{"compound": "L12 MnNi3", "space_group": "Pm-3m", "method": "LDA", "electronic density of states near the Fermi level (within about 0.2 eV) [states/eV per atom]": 1.338, "average Fermi velocity [10⁵ m/s]": 2.103, "spin polarization near EF [%]": 19.08, "highest spin moment of any atom [Bohr magnetons]": 2.895, "lab value": "ordered moment = 3.2 μB (for Mn, ordered alloy)"}
{"compound": "VRh2Ir", "space_group": "Ama2", "method": "vdW-DF-cx", "electronic density of states near the Fermi level (within about 0.2 eV) [states/eV per atom]": 0.552}
{"compound": "TaSnSe2", "space_group": "P-6m2", "system": "-2.25% uniaxial strain along [1-100]", "method": "r²SCAN", "electronic density of states near the Fermi level (within about 0.2 eV) [states/eV per atom]": 0.378, "average Fermi velocity [10⁵ m/s]": 5.549, "elastic strain energy [meV atom⁻¹]": 4.485, "tension-positive uniaxial stress [GPa]": -2.849}
{"compound": "CoTi₅", "space_group": "P4/mmm", "method": "PBEsol", "electronic density of states near the Fermi level (within about 0.2 eV) [states/eV per atom]": 1.235, "spin polarization near EF [%]": -1.87, "highest spin moment of any atom [Bohr magnetons]": 0.241}
{"compound": "Ga₅ZnHf₂", "space_group": "Cmmm", "method": "PBEsol", "electronic density of states near the Fermi level (within about 0.2 eV) [states/eV per atom]": 0.429}
{"compound": "NiCuAl2", "space_group": "R3m", "method": "LDA", "electronic density of states near the Fermi level (within about 0.2 eV) [states/eV per atom]": 0.429, "average Fermi velocity [10⁵ m/s]": 5.225}
{"compound": "Nb3In", "space_group": "Pm-3n", "system": "at 6 GPa", "method": "LDA", "electronic density of states near the Fermi level (within about 0.2 eV) [states/eV per atom]": 1.464}
{"compound": "Ti₂LaCaO₆", "space_group": "R32", "method": "PBEsol", "electronic density of states near the Fermi level (within about 0.2 eV) [states/eV per atom]": 0.289}
{"compound": "BiPb₂Sr", "space_group": "P4/mmm", "system": "-0.8% biaxial strain parallel to (110)", "method": "vdW-DF-C09", "electronic density of states near the Fermi level (within about 0.2 eV) [states/eV per atom]": 0.565, "average Fermi velocity [10⁵ m/s]": 6.246, "elastic strain energy [meV atom⁻¹]": 0.923, "mean biaxial stress (tension positive) [GPa]": -0.639}
{"compound": "AuBaGe", "space_group": "P6₃/mmc", "method": "r²SCAN+rVV10", "electronic density of states near the Fermi level (within about 0.2 eV) [states/eV per atom]": 0.782}
{"compound": "WC-type molybdenum phosphide", "system": "+1% biaxial strain parallel to (112̄0)", "method": "HSE06", "electronic density of states near the Fermi level (within about 0.2 eV) [states/eV per atom]": 0.290, "average Fermi velocity [10⁵ m/s]": 7.842, "elastic strain energy [meV atom⁻¹]": 4.689, "mean biaxial stress (tension positive) [GPa]": 5.287}
{"compound": "GaW₂P", "space_group": "P4mm", "method": "PBEsol+SOC", "electronic density of states near the Fermi level (within about 0.2 eV) [states/eV per atom]": 0.261, "average Fermi velocity [10⁵ m/s]": 3.563}
{"compound": "CoMo", "space_group": "Pmma", "method": "PBEsol", "electronic density of states near the Fermi level (within about 0.2 eV) [states/eV per atom]": 0.889, "average Fermi velocity [10⁵ m/s]": 3.904}
{"compound": "AlGa₂Ti", "space_group": "I4/mmm", "method": "LDA", "electronic density of states near the Fermi level (within about 0.2 eV) [states/eV per atom]": 0.416, "average Fermi velocity [10⁵ m/s]": 4.792}
{"compound": "Cu₄CdLi₅", "space_group": "Cmmm", "method": "HISS", "electronic density of states near the Fermi level (within about 0.2 eV) [states/eV per atom]": 0.241}
{"compound": "Al₂ZnCu₅", "space_group": "Cmmm", "system": "using the Ni₅ZnAl₂ cell parameters", "method": "HSE06", "electronic density of states near the Fermi level (within about 0.2 eV) [states/eV per atom]": 0.181}